Simulation summary

r2SCAN+rVV10 predicts that rhombohedral lithium yttrium indium bromide (Li2YInBr6) (space group R3) has an electron effective mass of 5.30 mₑ. r2SCAN predicts that tetragonal yttrium manganese silicide (YMn9Si4) (space group I4/mcm) has a DOS at the Fermi level of 0.57 per eV per atom.